CaLu2O4 in Cmcm | r²SCAN | 5d orbital population per Lu atom (occupied states): 1.3 | occupied Lu 5d band center relative to the valence band maximum: -2.63 eV | 4f orbital population per Lu atom (occupied states): 14 | occupied Lu 4f band center relative to the valence band maximum: -1.84 eV | 2p orbital population per O atom (occupied states): 5.0 | occupied O 2p band center relative to the valence band maximum: -2.05 eV